Computed values

formula & space group & case & method & remark & WF [eV] \\
\hline
NbWSSe3 & Pmn21 & sheet, 3 layers & r²SCAN+D3(BJ) & doubtful & 5.67 \\